optB88-vdW//rev-vdW-DF2 predicts that AlH(CH3)I adsorbed on Al-terminated Al3Ti(110) (remark: the same calculation in rev-vdW-DF2 missed its lab check) has a surface binding energy of the adsorbate, E$_b$ (negative if bound) of -1.89 eV and a ΔE$_{form}$ (ref. Al(s), CH$_4$(g), HI(g), H$_2$(g)) of -1.99 eV.
ωB97M-V//ωB97X-D3(BJ) predicts that gaseous MoCpMe (name: (cyclopentadienyl)(methyl)molybdenum) has an electronic spin-state splitting E$_{quintet}$ − E$_{triplet}$ of 0.32 eV.
PBE0-D3(BJ)//ωB97X-D3(BJ) gives the gas-phase dissociation MoHCl4 → MoCl4 + H (remark: not checked against measurements) a bond dissociation energy (BDE) at 0 K of 1.23 eV.
r2SCAN meta-GGA predicts that amorphous gallium zinc oxide (Ga:Zn = 1:2 in atomic ratio) with interstitial hydrogen (+1 charge, hydroxyl H on an O linked to Ga at 1.87 Å and Zn at 2.08, 2.20 Å, next O at 2.22 Å from H) (remark: a learned potential made the glass; this method's wavenumbers just missed their lab check) has a harmonic O-H stretching frequency of 3604 cm^-1, an O-H bond length of 0.974 Å and a Bader net charge on hydrogen of 0.62 e.
r2SCAN meta-GGA gives an In atom (bonded to 5 O; 2.06 Å from the defect) at an O vacancy (charge +2; the missing O was bonded to 1 In, 1 Ga and 1 Zn; nearest metals In at 2.1 Å, Ga at 2.3 Å, Zn at 2.4 Å, In at 3.0 Å and In at 3.4 Å) in amorphous InGaZnO$_4$ (remark: such values missed their lab check, which had only other elements; a learned potential made the glass) a nuclear quadrupole interaction constant C_Q(¹¹⁵In) of -76 MHz and a quadrupolar asymmetry parameter η$_Q$ of 0.86.
r2SCAN meta-GGA predicts that a nearest-neighbor $\mathrm{F_{O}}$–$\mathrm{F_{O}}$ pair in ordered Hf$_{0.5}$Zr$_{0.5}$O$_2$ (Pc) (polar orthorhombic polymorph, Hf/Zr ordered on alternate (001) planes, net charge -2, on O sites with coordination shells [2 Zr at 2.04–2.16 Å + 1 Hf at 2.13 Å] and [2 Zr at 2.03–2.16 Å + 1 Hf at 2.13 Å]) has a Bader charge of one Hf atom 3.8 Å from the defect center of 2.40 e, a Bader charge of one O atom 4.0 Å from the defect center of -1.35 e, a Bader charge of one Hf atom 4.4 Å from the defect center of 2.36 e, a Bader charge of one O atom 4.4 Å from the defect center of -1.34 e and a Bader charge of one Zr atom 4.9 Å from the defect center of 2.66 e.
rev-vdW-DF2 predicts that CH$_3$-covered Ir(111) (supercell area of 1.03 nm²) (remark: at best metastable in rev-vdW-DF2; a forced packing, past saturation) has an average E$_{ads}$ at 13.6 adsorbates/nm², negative for exothermic adsorption of -0.93 eV.
r2SCAN meta-GGA gives wurtzite ZnO with Se on 4.17% of the anion sites (stress-free, Zn48O46Se2 cell) (remark: the same calculation in r2SCAN+rVV10 missed its lab check) an ordinary component of the high-frequency dielectric tensor, E ⊥ c of 4.49 and an ion-clamped dielectric constant parallel to c of 4.63.
ωB97M-V//ωB97X-D3(BJ) predicts that the Se⁺ + F⁻ ion-pair channel in gas-phase electron–SeF collisions (remark: not checked against measurements) has a thermochemical onset at 0 K of 9.81 eV.
LC-ωPBE-D3(BJ)/SMD//B3LYP-D4 with no outer waters and a literature proton hydration energy gives [Co(C$_4$H$_5$O$_6$)(H$_2$O)$_4$]⁺ = [Co(C$_4$H$_4$O$_6$)(H$_2$O)$_3$] + H$_2$O + H⁺ (aqueous) (ligand, in any protonation state: L-tartrate) (remark: the same calculation in ωB97M-V/SMD missed its lab check; the method's mean absolute error on like measurements is 4.1 log units) a −log K$_a$ at 25 °C of 0.0.
r²SCAN molecular dynamics predicts that the recoil ejection of F from the surface of F/TiN(100) at a coverage of 11.2 atoms/nm² on the initially bare surface (PKA: outermost F with 1 F–Ti bond to the surface, direction: outward normal, cell: 0.71 nm², temperature: 0 K) (remark: not checked against measurements) has a min. recoil energy required for ejection of 6.28 eV and a recoil threshold energy normalised by the frozen-atom removal energy of 1.13.
r²SCAN ΔSCF on r²SCAN+rVV10 geometries gives a Ru atom (in a molecule with no bond to the surface; bonded to 10 C) of intact adsorbed RuCp2 on hydroxylated α-cristobalite SiO$_2$(101) (single silanols, 4.9 OH/nm²) (areal coverage of 0.61 per square nanometer) (remark: not checked against measurements; less sure for a transition metal in a compound) a core-level Ru 3d5/2 binding-energy shift (relative to Ru bonded to 10 C in gaseous RuCp2) of 0.18 eV, an initial-state part of the Ru 3d5/2 shift (relative to Ru bonded to 10 C in gaseous RuCp2) of 0.81 eV and a final-state (screening) part of the Ru 3d5/2 shift (relative to Ru bonded to 10 C in gaseous RuCp2) of -0.63 eV.